Calculated properties

- Ta5NbRh2 (P-4m2): PBEsol electron-phonon resistivity at 300 K 29.2 μΩ-cm